DFT results

[r²SCAN] low-density amorphous InGaZnO4 (5.53 g/cm³), O atom (bonded to 2 In and 1 Ga; 2.65 Å from the defect) at an O vacancy (charge +2; the missing O was bonded to 2 In and 1 Ga; nearest metals In at 2.4 Å, In at 2.5 Å, Ga at 2.9 Å, Ga at 3.0 Å and Zn at 3.1 Å) (remark: not checked against measurements; a learned potential made the glass; without the cell's charged background, about 0.2 eV higher per unit of positive charge; with the core hole its sign may differ): O 1s binding energy shift without final-state effects, relative to the O average in the defect-free film = -0.03 eV, initial-state chemical shift of the O 1s XPS binding energy from the same atom's defect-free value = 0.41 eV